* Rb2Y2PaS6 (C2/m): r2SCAN+rVV10 formation energy from the elements -2.1 eV per atom
* intermetallic Zr3Ru2Ag (#123): r²SCAN wavelength at the reflectance minimum 390 nm, reflectance at the local minimum of the reflection spectrum 42 %
* intermetallic Ba3Pd8Pt (#166): r²SCAN interband ε_2 averaged over 800–2500 nm 27
* intermetallic CoRh3Pt12 (#123): r²SCAN unscreened plasma frequency 5.72 eV, r.m.s. Fermi speed 3.85 ×10⁵ m/s, ρ_0 × λ 6.80 ×10⁻¹⁶ Ω m², lowest Drude plasma frequency 4.79 eV, ħω_p (max) 6.13 eV, electrical resistivity times electron mean free path (ρ·λ) for transport along the best axis 6.00 ×10⁻¹⁶ Ω m²
* SrAg2Au3 (Cmcm): r²SCAN reflectivity (450 nm) 54 %, reflectivity (550 nm) 66 %, reflectivity (633 nm) 67 %, reflectivity (650 nm) 67 %
* ScHfZr2P4 (scandium hafnium zirconium phosphide) (#10): r²SCAN modulus of rigidity (G) 81.3 GPa, elastic modulus 203 GPa, Poisson ratio (ν) 0.25, calculated density 5.99 g/cm3, bulk modulus 134 GPa, Ranganathan–Ostoja-Starzewski anisotropy index 1.1
* C8H10N4Se2 (#15): HSE calculated smallest direct band-gap energy E_g,dir 2.97 eV, calculated fundamental gap including spin–orbit effects 2.97 eV
* fergusonite dysprosium orthoniobate: r2SCAN shifted to the HSE06 gap RI (long-wavelength limit) 2.10, ε_inf 4.41, RI at 589 nm 2.14, long-wavelength birefringence 0.110, Δn at 589 nm 0.120, Abbe number V_d 37